- Ni₄CoSi₁₀ (Immm): DFT (PBEsol) a 3.800 angstrom, unit-cell edge length b 5.340 angstrom, lattice parameter c 19.00 angstrom, mass per unit volume 4.951 g/cm³, avg. NN distance r_NN 2.306 angstrom, shortest Ni nearest-neighbour distance 2.308 angstrom
- Al₄AgNi₃ (Cmmm), under biaxial strain of +0.75% in the (001) plane: DFT (PBEsol) cell volume per atom 12.8 Å3/atom
- Ni₅CoFe₂ (Pmmm): r2SCAN meta-GGA average DOS within approximately ±0.2 eV of the Fermi level 0.397 states/eV per atom, DOS spin polarization near E_F -35.86 %, highest spin magnetic moment among all atomic sites 3.086 μ_B
- PbSO₃ (P2₁/m): WC (remark: doubtful: it includes the strain energy of another functional's geometry) enthalpy of formation -1.33 eV atom⁻¹; vs experimental value: PbSO3 (phase not stated): formation enthalpy = -669.9 kJ/mol, or -1.389 eV/atom (298 K)
- ThB₆ (Pm3̄m), +1.6% biaxial strain parallel to (001), zero out-of-plane strain: r2SCAN meta-GGA lowest zone-center optical phonon frequency (negative if imaginary) 161.8 cm⁻¹
- NiCo2S4 (Fd-3m): RPBE average DOS within approximately ±0.4 eV of the Fermi level 0.633 states/eV per atom
- Ga₂NSb (P4̄m2): DFT (PBE) (remark: doubtful: the cell is unstable against strain in DFT) elastic stiffness constant C11 3.23 GPa, elastic stiffness constant C12 143.6 GPa, elastic stiffness constant C13 73.24 GPa, elastic stiffness constant C33 73.72 GPa, elastic stiffness constant C44 23.60 GPa
- In₇Cu₃Ni₄ (P3m1), under 5 GPa: DFT (PBEsol) (remark: doubtful) mass per unit volume 8.702 g/cm³, avg. NN distance r_NN 2.604 angstrom, shortest In nearest-neighbour distance 2.580 angstrom, distance from In to its farthest first-shell neighbor 3.385 angstrom, change in cell volume -11.77 %
- Zr₂HfPb₃O₉ (Cmmm): DFT (PBEsol) enthalpy of formation -2.56 eV atom⁻¹
- Zn₅S₂Te₃ (R3m), uniaxially strained by -0.75% along [11̄00]: DFT (PBEsol) (remark: doubtful: the gap is so narrow that the bands may be inverted) hole effective mass m_h* harmonically averaged over directions 0.191 m0
- GeSi₅N₈ (I4̄): DFT-LDA (remark: without LO-TO splitting) highest-frequency Γ mode without LO–TO splitting 951 cm⁻¹
- rock-salt NaCl (Fm-3m): r2SCAN meta-GGA temperature of fusion (T_fus) 1027 K; vs experimental value: melting point = 1074 K (NaCl type)
- WS2, sheet: SCAN ionization potential 5.93 eV
- Cd2ZnF6 (P-3m1): DFT-LDA elastic stiffness constant C33 170.6 GPa, elastic stiffness constant C44 54.83 GPa, Poisson's ratio (Hill) 0.399, longitudinal wave velocity of the polycrystalline aggregate 5.196 km s⁻¹, v_t (polycrystal) 2.128 km s⁻¹, Debye temperature from elastic constants 316.4 K
- InYO₃ (R32): WC electron band mass 0.32 m0
- HfFeCrGe₂ (Pbcm): DFT (PBE) magnetic moment 0.08 Bohr magnetons per atom
- AuGaS2 (P4/nmm): DFT (PBE) (remark: doubtful: it includes the strain energy of another functional's geometry) enthalpy of formation -0.16 eV atom⁻¹
- Sb₂SeTe₂, sheet, uniaxial strain ε_xx = +2%, x ∥ shortest lattice vector: DFT (PBEsol) ionization potential 4.96 eV
- RuPd₃Pt₂Si₃ (Pm), uniaxially strained by -1.5% along [100]: vdW-DF average DOS within approximately ±0.2 eV of the Fermi level 0.397 states/eV per atom
- Mo₂CeCSi₂ (P4/mmm), under biaxial strain of +1.5% in the (110) plane: DFT (PBEsol) perpendicular strain ε_⊥ along the (110) normal -1.182 %
- BaGd2MnO5 (P4/mbm): PBE+U magnetic moment 0.00 Bohr magnetons per atom
- CaAl2HfO6 (R32): HSE06@PBE calculated VBM–CBM gap 5.75 eV
- OsNi2GaO6 (P21/c): r2SCAN meta-GGA highest spin magnetic moment among all atomic sites 2.070 μ_B
- PtPdSe₂S₂, sheet, uniaxial strain ε_xx = +2.25%, x ∥ shortest lattice vector: optB88-vdW strain energy 3.985 meV per atom, uniaxial membrane stress (negative in compression) 1.073 N/m
- Al6AsSb5 (Cm): rSCAN calculated min. direct gap 1.196 eV
- NiAs₂O₆ (P3̄1m): r2SCAN+rVV10 cell volume per atom 9.6 Å3/atom
- MnHg2Ga2 (Fmmm): DFT (PBEsol) (remark: not the ground state) magnetic moment 0.21 Bohr magnetons per atom
- Ni6AuCu2Sn3 (P-3m1), -1% biaxial strain in the (0001) plane: PW91 average DOS within approximately ±0.4 eV of the Fermi level 0.534 states/eV per atom
- ZnPbSe₂ (P6̄m2): rev-vdW-DF2 cell volume per atom 31.1 Å3/atom
- NaYBi6 (P4/mmm), -3% biaxial strain in the (001) plane: DFT (PBEsol) cell volume per atom 28.4 Å3/atom
- As5SbSe4Te5 (Cm): DFT (PBE) (remark: doubtful: it includes the strain energy of another functional's geometry) enthalpy of formation -0.02 eV atom⁻¹
- GaAl2N3 (P63mc), +1.8% shear strain between [1-100] and [0001]: revPBE+D3(BJ) hole effective mass m_h* harmonically averaged over directions 0.781 m0